First-principles data

crystal & space group & functional & result \\
\hline
AgScSe$_2$ & Pccn, orthorhombic & HSE06 & calculated direct gap E$_g$^dir 1.72 eV \\
BiAuSe$_2$ & P$\bar{3}$m1, trigonal & HSE06 & calculated direct gap E$_g$^dir 0.75 eV \\
K$_3$Au$_3$Sb$_2$ & R$\bar{3}$m, rhombohedral & HSE06 & calculated direct gap E$_g$^dir 1.56 eV; crystal density 6.28 g/cm3; energy relative to competing phases -78 meV per atom \\
FeO$_2$ & P2/c, monoclinic & r2SCAN+U & calculated direct gap E$_g$^dir 0.49 eV \\
BeAl2TiO6 & P-1 & HSE06 & calculated direct gap E$_g$^dir 4.82 eV \\
MnFeGaSe4 & I-4 & r2SCAN+rVV10 & calculated direct gap E$_g$^dir 0.88 eV \\
LiIr(SO$_4$)$_2$ & C2/m, monoclinic & r²SCAN & calculated direct gap E$_g$^dir 2.19 eV \\
CsNO3 & Pmmn & HSE06 & calculated direct gap E$_g$^dir 5.23 eV \\